Calculated properties

[DFT-r2SCAN] Y8GaSe4S3 [R-3m]: interband imaginary permittivity ε″ at 3 eV = 4.9, interband imaginary permittivity ε″ at 5 eV = 6.3
[r2SCAN shifted to the HSE06 gap] alpha-PbO2-type MgF2: direct-transition absorption onset at α = 1 × 10⁴ cm⁻¹ = 9.70 eV, calculated excess of the optical onset over the energy gap = 0.04 eV, direct-transition absorption onset at α = 10 × 10⁴ cm⁻¹ = 10.24 eV, α at 589 nm (direct transitions only) = 0.00 per μm, η_max of an ideal 0.5 μm thick solar cell (direct transitions only) = 0.0 %
[DFT-r2SCAN] CaSc3Ag4 [P4/mmm]: 400–700 nm absorption cross section per volume of a sphere in water in the small-particle limit = 32 μm²/μm³, 700–1350 nm absorption cross section per volume of a sphere in water in the small-particle limit = 10 μm²/μm³
[DFT-r2SCAN] Na3Ca2TcO6 [C2/m]: volume magnetization μ0M = 0.15 T
[r2SCAN+rVV10] NaReO2F4 [P-421m]: effective mass of electrons in the (001) plane = 13 mₑ
[DFT-r2SCAN] Ta2MoSi6 [C222]: C11 = 407 GPa, C12 = 78.1 GPa, C13 = 95.5 GPa, C22 = 369 GPa, C23 = 118 GPa, C33 = 479 GPa
[DFT-r2SCAN] Hf2Pd9Al [P4/mmm]: shortest Pd–Al bond length = 2.75 Å, Pd–Pd nearest-neighbor distance = 2.75 Å, shortest Hf–Pd bond length = 2.77 Å
[DFT-r2SCAN] PuPO4 monazite: Pu atomic magnetic moment μ(Pu) = 4.50 Bohr magnetons
[r2SCAN+rVV10] MnNbTe5 [P21/m]: Mn 3d partial density of states at the Fermi level per eV per Mn atom = 0.21, Nb 4d partial density of states at the Fermi level per eV per Nb atom = 0.58, Te 5s partial density of states at the Fermi level per eV per Te atom = 0.010, Te 5p partial density of states at the Fermi level per eV per Te atom = 0.25
[DFT-r2SCAN] TlPu2O6 [P-31m]: volume magnetization μ0M = 0.62 T
[r2SCAN+U] tetragonal spinel CuMn2O4: zz component of the Cu electric-field-gradient tensor in its principal axis system = -7.32 ×10²¹ V/m², asymmetry parameter of the electric field gradient at Cu = 0.00, Cu quadrupolar coupling constant CQ (absolute value) = 39.0 MHz, highest pure quadrupole resonance frequency of copper = 19.5 MHz, zz component of the Mn electric-field-gradient tensor in its principal axis system = -1.56 ×10²¹ V/m², asymmetry parameter of the electric field gradient at Mn = 0.96
[DFT-r2SCAN] MgCu4Zn8 [I4/mmm]: 400–700 nm absorption cross section per volume of a sphere in water in the small-particle limit = 10 μm²/μm³, 700–1350 nm absorption cross section per volume of a sphere in water in the small-particle limit = 2.0 μm²/μm³